triclinic KNa2P3O9(001) surface [P-1], top layer O, then 2 O, from the bulk band edges
functional: HSE
CBM depth below vacuum: 0.70 eV